Computed values

DFT-HSE06 predicts that Mg on Ga's site with added H near the interface of Si3N4 on the polar faces of GaN (3.2 Å inside GaN from interface 1, Si₃N₄/GaN on the (0001) Ga face) (remark: one site in one model; its depth differs with its charge; not checked against measurements) has a passivation reaction energy relative to H₂ molecules, with the Fermi level at GaN midgap (negative if exothermic) of -1.42 eV.